Simulation summary

PBEsol run on orthorhombic LuRhCo (space group Imma), -1.5% (001) biaxial strain finished: net moment = 0.19 μB/atom
PBEsol run on monoclinic Mn3NiCu2Al6 (space group P2/m), external pressure of 1.5 GPa finished: net moment = 0.52 μB/atom